First-principles data

At the PBE0-D3(BJ) on r2SCAN+rVV10 geometries level, the reaction Ti-O + H2S → Ti-SH + H-O of one molecule with one Ti-O bond in TiO2 in the amorphous state (search over bonds of this kind, lowest result) (remark: the same calculation in r2SCAN+rVV10 missed its lab check on reaction energies; a learned potential made the glass; the search is unsure in glasses with a metal; the attacked bond doesn't fully break; includes a lasting rearrangement of the glass) shows a reaction energy (from the free gas and the empty glass, negative if favourable) of -0.25 eV.